At the r²SCAN on HSE06 geometries level, a defect pair of an Y-for-Zr substitution and a N-for-O substitution in m-zirconium dioxide (charge +3, spin 1/2, on the O site with 3 Zr at a mean 2.09 Å, about C1 symmetry) shows a total nitrogen spin population of 0.63 electrons, a total oxygen spin population of 0.35 electrons, a total yttrium spin population of 0.00 electrons and a total zirconium spin population of 0.02 electrons.
At the r²SCAN+rVV10 level, antipolar o-HfO2 (Pbca) with 12.5% Ho cation substitution compensated by 3.12% vacancies on the O sublattice (stress-free, one quasi-random Hf28Ho4O62 cell) shows an average QTAIM atomic charge of Ho of 2.21 e, an average QTAIM atomic charge of Hf of 2.72 e and an average QTAIM atomic charge of O of -1.37 e.
At the r²SCAN on HSE06 geometries level, a defect pair of a Hf-for-Si substitution and a Hf-for-Si substitution in low quartz (silicon dioxide) (charge +1, spin 1/2, about C1 symmetry, nucleus: O with 1 Si at 1.62 Å and 1 Hf at 1.93 Å, 2.47 Å from the atom with the most spin) shows a ¹⁷O nuclear quadrupole coupling e²Qq/h of -2.35 MHz and a net spin within the atom's Voronoi cell of 0.094 electrons.
At the r²SCAN+rVV10//rev-vdW-DF2 level, atomic N adlayer on Al/Ru-terminated RuAl(110) (1.01 nm² cell) (remark: not checked against measurements; the surface itself rearranges; the slab's lower magnetic state isn't used) shows a mean energy of formation per adsorbate from N2(g) at 11.8 per nm² of -0.26 eV.
According to r²SCAN on r²SCAN+rVV10 geometries, a surface Hf atom (bonded to 6 O, and to I of the adsorbate; 1.9 Å below the adsorbate-free surface's top heavy atom) beside intact adsorbed HI on hydroxylated monoclinic HfO2(-111), with 2.3 terminal OH and 2.3 bridging OH per nm² (coverage 0.76 per nm²) (remark: at best metastable, as a reacted form is lower) has a ground-state Bader charge of Hf of 2.62 e and a Bader charge on core-ionised Hf, counting the hole's positive charge of 2.73 e.
At the HSE06 ΔSCF on r²SCAN geometries level, an In atom (with a share of the trapped electrons; neighbours O at 2.11, 2.13, 2.38 and 2.56 Å; nearest metal In at 2.81 Å; 1.45 Å from the defect) at an O vacancy with one H 2.2 Å away (charge -1; as H on metal; the missing O was bonded to 2 In and 1 Ga; the metals nearest to the vacant site are In at 1.4 Å, In at 1.9 Å, Ga at 2.9 Å, Zn at 3.0 Å and Ga at 3.1 Å) in low-density amorphous InGaZnO4 (5.53 g/cm³) (remark: not checked against measurements; a learned potential made the glass; it may ionize in a larger cell; metals trap two of the electrons, and in HSE06 such forms are almost never as stable as charge +1; without the cell's charged background, about 0.2 eV higher per unit of positive charge) shows an In 3d core-level binding energy shift relative to the In average in the defect-free film of -0.62 eV.
At the PBEsol on HSE06 geometries level, a W-for-Si substitution in beta-silicon carbide (3C polytype, charge +1, spin 1/2, about D2d symmetry, nucleus: Si with 4 C at 1.88 to 1.89 Å, 6.18 Å from the atom with the most spin, mean of 8 alike) (remark: not a gapped ground state in this method) shows a net spin within the atom's Voronoi cell of 0.003 electrons.
According to r²SCAN on HSE06 geometries, a defect pair of a Ga vacancy and a S-for-N substitution in GaN (gallium(III) nitride) (charge -1, spin 1/2, about C1 symmetry, nucleus: Ga with 4 N at 1.94 to 1.95 Å, 4.73 Å from the atom with the most spin) has a nuclear quadrupole coupling constant (NQCC) of gallium-69 of -1.97 MHz and a net spin within the atom's Voronoi cell of 0.003 electrons.
According to harmonic transition-state theory on RPBE//rev-vdW-DF2, CHCHCH* → C2H2* + CH* on the Ni/Si-terminated NiSi(010) surface (b < a < c) (remark: the barrier may be too low, as DFT didn't follow the whole path) has a log10 of the forward rate constant in s⁻¹ at 200 °C of 3.2, a log10 of the forward rate constant in s⁻¹ at 300 °C of 4.9, a log10 of the forward rate constant in s⁻¹ at 400 °C of 6.1 and a 300 °C reverse rate constant per site at unit coverages, log10(k/s⁻¹) of 3.2.
At the RPBE on r²SCAN geometries level, the Sb knock-on in GaSb (gallium antimonide) in F-43m, cubic (bonded to 4 Ga, 144-atom cell at 0 K, kicked along [0.17 -1 0.01], 48° from pointing at a bonded neighbour, on a line that passes 1.8 Å from the Ga atom 4.8 Å ahead, one trajectory after a recoil of 15.7 eV) (remark: not checked against measurements) shows a stored energy of the relaxed damage of 1.27 eV.
According to r²SCAN+rVV10, the etch step H(g) → H (on the site's neighbour Si), with none of the surface's bonds parted (the first reaction of H• near the Ge-Si back bond of (*Ge)(*Si)GeH2; once the site has reacted with 1 H2) on H/Si0.5Ge0.5(100)-(2×1) at a coverage of one H on each dimer atom (near the site: one Si that starts bonded to Si at 2.35, Si at 2.37, Si at 2.38 and Ge at 2.39 Å, 1.22 nm² cell) (remark: one random arrangement of the alloy) has a change in outward dipole moment per cell from the initial surface to the adsorbed products of -0.04 e Å.
At the HSE06//r²SCAN+rVV10 level, the reaction F(g) → F(surface) on initially clean Si(111)-(2×2) adatom–rest-atom surface after adsorption of 2.6 F atoms per nm² (1.53 nm² cell) (remark: r2SCAN+rVV10 missed its lab check on metals; a rebuilt layer, which a real surface needn't reach) shows a mean differential reaction energy over the range from zero to this coverage of -5.68 eV.
At the r²SCAN+rVV10//rev-vdW-DF2 level, the reaction MoH2(EtCp)2* → MoH(EtCp)2* + H* on Mo(110) precovered with 9.1 CO per nm² (1.75 nm² cell) (remark: the same calculation in rev-vdW-DF2 missed its lab check on clean surfaces' barriers) shows an apparent activation energy relative to the gas-phase reactant of -3.33 eV and a change in transition-state energy from the clean surface, with both energies relative to the gas of 1.71 eV.
At the rev-vdW-DF2 level, the reaction AlCl2* → AlCl* + Cl* on Al-terminated D023-ZrAl3(110) shows a d(Al–Cl) at the transition state for the bond being cleaved of 3.08 Å, a ν_imag of the transition state (magnitude, slab frozen) of 79 cm-1, a q_ads(TS), net Bader charge of -0.97 e and a ZPE correction to the forward barrier of -0.01 eV.
At the GGA-PBEsol level, the band of the antisymmetric Ru-O stretch of O bonded to three Ru and Ti (one mode per cell) at the reacting site after the step TiCl4 → TiCl3* + Cl* on Ru(0001), with a quarter layer of O in hcp hollows (2×2) (1.0 nm² cell) (remark: not checked against measurements; the product may have lower forms) shows an infrared intensity per cell for polarization perpendicular to the surface of 0.1 km/mol.
At the BEEF-vdW on rev-vdW-DF2 geometries level, an ordered monolayer of the sulfonic acid C10H5F17O3S (R-SO3H → RSO3* + ½ H2, R = 1H,1H,2H,2H-perfluorodecyl) on clean Pt(111) (remark: not checked against measurements; a small difference, which magnifies errors; at one density or more, includes a rearrangement of the surface) shows a differential reaction energy per molecule from 3.00 to 3.75 molecules/nm² (negative = favorable) of -0.8 eV.